Calculated properties

1. Sc5Fe2Cu (Fmmm), Li_Cu, 1 of 4 replaced: DFT-r2SCAN energy of substitution 1.08 eV
2. IrNiGe2Si2 (R-3m), Bi substituting for Ge, 1 in 8: DFT-r2SCAN energy of substitution 1.73 eV
3. PtPd2Ni9 (P4/mmm), Zn substituting for Pt, 1 in 4: r2SCAN+rVV10 (remark: doubtful: it includes the strain energy of another functional's geometry) energy of substitution -0.11 eV
4. FeCo2NiB4 (Pm), C_B (site 3 of 4), 1 of 16 replaced: DFT-PBEsol energy of substitution 2.17 eV
5. β-Y2Si2O7 (C2/m), Sn substituting for Si, 1 in 6: DFT-HSE06 energy of substitution 5.30 eV
6. La2Cd2PSbO2 (P4mm), N_O, 1 of 8 replaced: r2SCAN+D3(BJ)-ATM energy of substitution 4.27 eV
7. InNiO3 (R3c), Co_Ni, 1 of 8 replaced: DFT-PBEsol energy of substitution -0.52 eV
8. eulytite-type bismuth germanate, Ti_Bi, 1 of 8 replaced: DFT-HSE06 energy of substitution -3.47 eV